When rhombohedral BaPbH6 in R-3m, rhombohedral is calculated with MACE-MPA-0 (machine-learned potential), the volume is 14.1 Å³ per atom. When half-Heusler YNiBi (-3% (001) biaxial strain) is calculated with r²SCAN+rVV10, the volume is 21.1 Å³ per atom. When SnGeO4 in Cmmm is calculated with DFT-PBE, the volume is 11.2 Å³ per atom. We ran EAM (force field) on tetragonal Fe2Co3Ni3 in P4mm, tetragonal (under uniaxial strain of -0.5% in the [001] direction) and found that its volume is 11.2 Å³ per atom.